Computed values

rhombohedral BaTiO3 (space group R3m), interstitial Ru, with the pure elements as reservoirs by DFT-HSE06 (remark: a lower state may be missing; a hybrid suits this metal reservoir poorly; not checked against measurements) => formation energy at the VBM for charge state +1 2.29 eV, formation energy at the VBM for charge state 0 5.61 eV
zinc-blende GaAs (space group F-43m), Si on As's site next to a vacancy of Ga, net spin 1 μB at charge -1 and 0 μB at charge -2 by DFT-HSE06 (remark: one charge is never the lowest (negative U); such barriers missed their lab check, and real ones can be far lower) => classical barrier to electron trapping by the defect in charge state -1, from configuration-coordinate curves 0.86 eV, non-radiative electron-capture barrier by Marcus theory, starting from charge state -1 1.46 eV, Marcus-theory energy barrier to hole capture, initial charge -2 0.22 eV
solution equilibrium [Au(C<sub>2</sub>H<sub>8</sub>N<sub>2</sub>)(H<sub>2</sub>O)<sub>2</sub>]^3+ + C<sub>2</sub>H<sub>8</sub>N<sub>2</sub> <=> [Au(C<sub>2</sub>H<sub>8</sub>N<sub>2</sub>)<sub>2</sub>]^3+ + 2 H<sub>2</sub>O with water as the solvent, ligand, in any protonation state: ethylenediamine by LC-ωPBE-D3(BJ)/SMD//B3LYP-D4 with no outer waters (remark: the same calculation in ωB97M-V/SMD missed its lab check; the method's mean absolute error on like measurements is 10.4 log units) => base-10 logarithm of the binding constant K at 25 °C 40.4
gaseous Sn(SiHClCH3)(CH3)3 by ωB97X-D3(BJ) => magnitude of the dipole moment 2.12 D
a-InGaZnO<sub>4</sub> model prepared by cooling at 3 K/ps, O atom (bonded to 3 In and 1 Zn; 2.76 Å from the defect) at an O vacancy with one H 2.2 Å away (charge -1; as H on metal; the missing O was bonded to 2 Ga and 1 Zn; the metals nearest to the vacant site are Ga at 1.6 Å, Ga at 1.6 Å, Zn at 2.1 Å, Ga at 3.2 Å and Zn at 3.4 Å) by DFT-r2SCAN (remark: such values missed their lab check; a learned potential made the glass; metals trap two of the electrons, and in HSE06 such forms are almost never as stable as charge +1) => ¹⁷O quadrupole coupling C_Q (eQV_zz/h) -1.55 MHz, EFG asymmetry parameter η 0.75
amorphous HfO<sub>2</sub>/monolayer WS<sub>2</sub> stack, O atom (bonded to 3 Hf at 2.01 to 2.17 Å; 2.5 Å from the defect's centre; 4.1 Å into the amorphous HfO2 from the interface) at an O vacancy (charge 0; 3.2 Å into the amorphous HfO2 from the interface) in a stack by HSE06 ΔSCF on HSE06+D3(BJ) geometries (remark: atoms' shifts narrowly missed their lab check; one small model of the interface) => O 1s chemical shift relative to the same atom in the absence of the defect 0.06 eV
YAG (Al<sub>5</sub>Y<sub>3</sub>O<sub>12</sub>), Au at the Y position (AuY) by r2SCAN with HSE06 band edges => E<sub>ZPL</sub> (electron capture, initial charge 0) 3.63 eV, reorganization energy for electron capture by the q = 0 defect 1.18 eV, mean phonon energy E<sub>ph</sub> for capture of an electron by the 0 charge state 67 meV, lower limit of the Huang-Rhys parameter for electron capture at q = 0 17.7, classical energy barrier to non-radiative electron capture by the defect in charge state 0 1.28 eV, PL band width W(300 K) for electron capture by the 0 state 0.71 eV
BCl3 adsorbed on Ge(110), with one H on each top Ge atom, coverage 0.74 per nm², intact by RPBE-D3//r2SCAN+rVV10 (remark: not checked against measurements) => adsorption energy (negative if bound) -0.29 eV
SiHCl<sub>2</sub>(ads) → SiHCl(ads) + Cl(ads) on Ti<sub>5</sub>Si<sub>3</sub>(0001) with mixed Si/Ti termination by harmonic transition-state theory on RPBE//rev-vdW-DF2 (remark: the program warned about an electronic state; no saddle was found on the path) => 200 °C forward rate constant, log10(k/s⁻¹) 11.4, 300 °C forward rate constant, log10(k/s⁻¹) 11.9, 400 °C forward rate constant, log10(k/s⁻¹) 12.3, log10 of the reverse rate constant in s⁻¹ at 300 °C, per site at unit coverages 2.4
HCOOH* → CHOH* + O* on Ir(211) precovered with 1.8 CH<sub>2</sub>CHCH<sub>2</sub>/nm², cell cross-section 1.09 nm^2 by r2SCAN+rVV10//rev-vdW-DF2 (remark: the same calculation in rev-vdW-DF2 missed its lab check on clean surfaces' barriers) => E<sub>a</sub> from the adsorbed reactant 0.78 eV, reverse E<sub>a</sub> relative to isolated adsorbed products 1.28 eV, ΔE<sub>a</sub>,app (covered − clean), with gas-phase reference states 0.14 eV
bond scission in Al(CH<sub>3</sub>)<sub>3</sub>* to give Al(CH<sub>3</sub>)<sub>2</sub>* and CH<sub>3</sub>* on Al-terminated RuAl(100) with a pre-existing F adlayer of 14.9 atoms per nm², cell cross-section 1.07 nm^2 by RPBE//rev-vdW-DF2 (remark: this method puts whole depositions too far uphill; the surface itself rearranges) => reaction energy for separately adsorbed reactants and products -0.21 eV
hydrogen-passivated Si<sub>0.5</sub>Ge<sub>0.5</sub>(100)-2×1 surface with a single H bonded to every dimer atom, etch step (*Ge)(*Si)GeH2 → the surface without it + GeH2(g) (GeH2 leaving; once the site has reacted with 1 H2), at the Ge that starts bonded to H at 1.53, H at 1.54, Si at 2.39 and Ge at 2.43 Å, whose 2.39 Å bond breaks, whose 2.43 Å bond breaks, 1.22 nm² cell by RPBE//r2SCAN+rVV10 (remark: r2SCAN+rVV10 missed its lab check on desorption; one random arrangement of the alloy) => reaction energy ΔE with the products at infinite separation 2.94 eV